Compound, Case, Theory, Result
initially adsorbate-free Al(110) slab with O added at an areal density of 13.3 nm⁻², "recoil ejection of O from the surface, 10.72 eV O recoil perpendicular to and away from the surface, outermost site, 2 O–Al surface bonds, cell area 0.90 nm², 0 K, one run", r²SCAN molecular dynamics, change in potential energy ΔU at t = 4.86 fs 1.64 eV; change in potential energy ΔU at t = 10.49 fs 4.78 eV; change in potential energy ΔU at t = 16.59 fs 7.05 eV; change in potential energy ΔU at t = 26.66 fs 8.28 eV; change in potential energy ΔU at t = 39.33 fs 9.04 eV; change in potential energy ΔU at t = 54.89 fs 9.23 eV
"Si(110), with one H on each top Si atom, then modified (added HCl: 2.4 per nm²)", "recoil ejection of Cl from the surface, kick along the outward normal to the Cl atom, which has 1 Cl-Si bond to the surface and lies 1.01 Å below the highest atom, 1.25 nm² cell at 0 K, one trajectory after a recoil of 9.322 eV", r²SCAN molecular dynamics, change in potential energy ΔU at t = 61.87 fs 4.39 eV; change in potential energy ΔU at t = 74.31 fs 4.97 eV; change in potential energy ΔU at t = 89.17 fs 5.52 eV; change in potential energy ΔU at t = 106.77 fs 5.90 eV; change in potential energy ΔU at t = 126.57 fs 6.11 eV